Computed values

GaN (gallium mononitride), complex formed by H at an interstitial site and the N self-interstitial (Hᵢ–Nᵢ), charge +1, spin 1/2, about C1 symmetry, nucleus: Ga with 4 N at 1.89 to 1.99 Å, 2.73 Å from the atom with the most spin by HSE06 (remark: the isotropic part lacks core polarization) => principal value of A(⁶⁹Ga) closest to zero 53.4 MHz, ⁶⁹Ga principal hyperfine coupling constant (second largest in magnitude) 55.7 MHz, largest-magnitude principal value of the ⁶⁹Ga hyperfine tensor 98.8 MHz